Calculated properties

[r²SCAN+rVV10] Hf2SSe7Zr2 (space group #156), +1.5% (0001) biaxial strain: lattice constant a = 3.810 angstrom, unit-cell parameter c = 24.45 angstrom, ρ = 6.071 g/cm3, average nearest-neighbor distance ⟨d_NN⟩ = 2.671 angstrom, shortest bond length from Hf to its first coordination sphere = 2.567 angstrom, longest Hf–neighbour distance in the first coordination sphere = 2.693 angstrom
[DFT (PBEsol)] CrNi3 (space group #47): lattice constant a = 2.444 angstrom, unit-cell parameter b = 3.514 angstrom, unit-cell parameter c = 4.876 angstrom, ρ = 9.044 g/cm3, average nearest-neighbor distance ⟨d_NN⟩ = 2.428 angstrom